First-principles data

intermediate in the aqueous cleavage of the Si-Cl bond of Si(OSiH3)3-Cl (a cluster model of SiO2 with leftover Cl) by water (helped by HF), 3 further explicit waters, etchant at 1 mol/L, associative path; at this point: adduct; B3LYP-D4/C-PCM; Si–Cl(leaving group) distance: 2.343 Å